Computed values

Task: estimate the r2SCAN+rVV10 result for the (10-12) surface of NiAs-type MgTe.
Answer: γ_surf 0.55 J m-2

Task: estimate the DFT-PBEsol result for the (001) surface of MoPt3Si4 [Pnma].
Answer: vacuum work function 4.70 eV

Q: What does r2SCANh give for O48SeW11Zn12 [C2]?
A: The magnetic moment per atom is 0.00 μ_B/atom.

Task: estimate the DFT-r2SCAN result for the (11-20) surface of Ni2Si2Zn [P-3m1].
Answer: r2SCAN E_ads(H2O, molecular) -0.49 eV

Q: What does r2SCAN+rVV10 give for the (021) surface of SZr3 [Cmcm]?
A: The γ_surf is 1.74 J m-2.

Q: What does DD-r2SCANH with spin-orbit coupling give for Al2Cu2SSe3 [C2]?
A: The calculated band-gap energy is 2.72 eV.

Task: estimate the DFT-r2SCAN result for MgGa2SnN4 [Pc].
Answer: formation energy from the elements -0.56 eV per atom

Task: estimate the DFT-r2SCAN result for N6Ta3Ti [P21/m].
Answer: formation energy from the elements -1.25 eV per atom

Q: What does DFT-r2SCAN give for As2CaMg2 [P-3m1]?
A: The calculated band-gap energy is 1.67 eV.

Task: estimate the DFT-r2SCAN result for HfFeAl [Amm2].
Answer: √⟨v_F²⟩ 1.89 10⁵ m/s, plasma frequency ωp along a 1.18 eV, ωp,b 1.81 eV and plasma frequency along the c axis 2.33 eV

Q: What does G0W0 with spin-orbit coupling give for Ga2Hg5Se8 [I-4m2]?
A: The calculated band-gap energy is 0.85 eV.

Q: What does DFT (LDA) give for the (001) surface of N2TaZr [P4/mmm]?
A: The γ_surf is 1.75 J m-2.

Task: estimate the DFT-HSE06 result for F7Sb2 [P21/m].
Answer: calculated smallest direct band-gap energy Eg,dir 5.57 eV

Q: What does DFT-r2SCAN give for the (101) surface of BeNPr [Cmcm]?
A: The γ_surf is 1.03 J m-2.

Q: What does r2SCAN+rVV10 give for I7SeTa3 [P63mc]?
A: The calculated band-gap energy is 0.73 eV.

Q: What does DFT-r2SCAN give for the (011) surface of Mo11RuSi24 [P1]?
A: The γ_surf is 1.78 J m-2.

Q: What does DFT-r2SCAN give for the (310) surface of SrSi2-type BaSi2?
A: The γ_surf is 0.77 J m-2.

Task: estimate the DFT-r2SCAN result for the (11-20) surface of 4H-ZnS [P63mc].
Answer: γ_surf 0.52 J m-2

Task: estimate the DFT-r2SCAN result for As2BaPd [Cmcm].
Answer: formation energy from the elements -0.93 eV per atom

Q: What does DFT-r2SCAN give for C2GaV4 [Cmcm] (remark: the magnetic order is undecided)?
A: The magnetic moment per atom is 0.00 μ_B/atom.

Task: estimate the vdW-DF-cx result for As2Sn2Te5 [P-3m1].
Answer: formation energy from the elements -0.12 eV per atom

Q: What does r2SCAN+rVV10 give for InGeSe3 [R-3]?
A: The ρ_calc is 5.52 g/cc, the energy relative to competing phases is -44 meV per atom and the cohesive energy (E_coh) is 3.48 eV per atom.

Task: estimate the DFT-r2SCAN result for Co5O8 [F-43m].
Answer: formation energy from the elements -1.22 eV per atom

Q: What does DFT-HSE06 give for Al2O6Se [Pnnm]?
A: The calculated band-gap energy is 4.82 eV.

Q: What does Boltzmann equation in PET-MAD, on a structure that the potential relaxed and DFT didn't give for As3Ba3In [Pnma] (temperature: 300)?
A: The ratio of coherences' conductivity κC to total lattice thermal conductivity at 300 K (Boltzmann equation, machine-learned force field) is 13.90 %, the Γ_4ph/Γ_total of heat-carrying modes (300 K, BTE, ML potential) is 8.7 %, the phonon mean free path at 50% cumulative lattice thermal conductivity at 300 K (BTE, machine-learning potential) is 13.5 nm, the κL along a at 300 K (MLIP, BTE) is 0.60 W m-1 K-1, the BTE-calculated LTC along the b axis at 300 K using a machine-learning force field (MLFF) is 1.66 W m-1 K-1 and the lattice thermal conductivity along the c axis at 300 K (BTE, MLIP) is 0.67 W m-1 K-1.

Q: What does r2SCAN+U give for Cu4F12Sr [C2/m]?
A: The formation energy from the elements is -2.14 eV per atom.

Task: estimate the DFT-r2SCAN result for the (100) surface of La3NSn [Pm-3m].
Answer: γ_surf 0.81 J m-2

Q: What does DFT-r2SCAN give for hydrogen at an interstitial site (H_i) in Ca3Ir4Si4 [I-43m]?
A: The interstitial hydrogen binding energy is -0.15 eV, the partial atomic volume of a single added H atom is 2.5 Å^3 and the change in the cell's net magnetic moment due to a single hydrogen interstitial is 0.00 μB.

Q: What does r2SCAN+U give for CrCuO6Te [P42nm]?
A: The average volume per atom is 10.3 A^3/atom.

Task: estimate the DFT-r2SCAN result for Bi2SnSe4 [R-3m].
Answer: ρ_calc 6.87 g/cc, energy relative to competing phases 12 meV per atom and cohesive energy (E_coh) 2.99 eV per atom

Task: estimate the DFT-r2SCAN result for La3RhSe2 [I4/mmm].
Answer: ρ_calc 6.64 g/cc, energy relative to competing phases 40 meV per atom, cohesive energy (E_coh) 5.45 eV per atom and total density of states (TDOS) at EF 0.66 per eV per atom

Q: What does r2SCAN+rVV10 give for MgS2Zn [Pna21]?
A: The ρ_calc is 3.05 g/cc, the energy relative to competing phases is 38 meV per atom and the cohesive energy (E_coh) is 3.71 eV per atom.